Simulation summary

interstitial H near the a-Al2O3/a-SiO2 interface, 0.3 Å into the amorphous SiO2 from interface 2, bonded to 1 O at charge +1, bonded to 1 Al at charge -1 by HSE06 (remark: one site in one model; the H stays a proton, with its electrons on the stack's own atoms) → net spin magnetic moment in charge state 0 1 Bohr magnetons, closest-neighbor bond length of the H atom, to O, charge state 0 0.970 Å, intrinsic atomic orbital (IAO) partial charge of H in charge state 0 0.39 e, maximum Hirshfeld spin moment on a single atom (Si), charge state 0 0.69 Bohr magnetons